First-principles data

(100) surface of TiN, initially bare, with 5.6 fluorine atoms added per square nanometer, recoil ejection of TiF from the surface, kick along the outward normal to the group TiF as a whole, which has 5 Ti-N bonds to the surface and whose Ti lies 1.79 Å below the highest atom, 0.71 nm² cell at 0 K, one trajectory after a recoil of 8.993 eV / r2SCAN molecular dynamics / greatest force pulling the TiF back 4.67 eV/Å / rise of the TiF at the greatest force 1.29 Å / angle of its flight from the normal (as the TiF comes clear) 3 degrees / kinetic energy of its lateral motion (as the TiF comes clear) 0.00 eV / kinetic energy of its rotation and vibration (as the TiF comes clear) 0.01 eV / kinetic energy of the slab (as the TiF comes clear) 0.67 eV